## ScZrN2 (scandium zirconium nitride) (space group P4/mmm), neutral missing N atom (VN), 1b site (0, 0, 0.5), under N-rich conditions
r²SCAN results
formation energy: 4.25 eV

## Ta2NiS5 (tantalum nickel sulfide) (space group Cmcm), neutral missing S atom (VS), 8f (0, 0.35, 0.05), under sulfur-rich growth conditions
r2SCAN+rVV10 results
formation energy: 2.72 eV

## zircon-type scandium vanadate (space group I4_1/amd), neutral missing Sc atom (Va_Sc), at the Sc-rich extreme
r²SCAN results
formation energy: 15.05 eV

## Ag2MgSnS4 (silver magnesium tin sulfide) (space group P-42m), neutral missing Ag atom (VAg), at the Ag-rich extreme
r²SCAN results
formation energy: 1.07 eV

## tetragonal strontium titanium oxide, neutral missing Ti atom (VTi), at the Ti-rich extreme
r²SCAN results
formation energy: 14.23 eV

## Cu8Si (copper silicide) (space group I4/mmm), neutral missing Cu atom (VCu), 8h position, fractional coordinates 0.34, 0.34, 0, under copper-rich conditions
r²SCAN results
formation energy: 0.82 eV

## La2RhIn8 (space group P4/mmm), neutral La vacancy, La-rich
r²SCAN results
formation energy: 3.07 eV

## Cs2SiP2 (space group Ibam), neutral missing P atom (VP), at the P-rich extreme
r2SCAN+rVV10 results
formation energy: 2.89 eV

## Th3As4 (space group I-43d), neutral Th vacancy, Th-rich
r2SCAN+rVV10 results
formation energy: 6.95 eV

## BaV4O9 (barium vanadium oxide) (space group P2/c), neutral missing O atom (Va_O), 4g site at (0.11, 0.36, 0.65), under O-rich conditions
r2SCAN+U results
formation energy: 3.76 eV

## ordered inverse spinel magnesium orthotitanate, neutral missing Ti atom (VTi), at the Ti-rich extreme
r²SCAN results
formation energy: 14.93 eV

## Bi3AsTe6 (space group R3m), neutral missing As atom (VAs), at the As-rich extreme
r2SCAN+rVV10 results
formation energy: 1.12 eV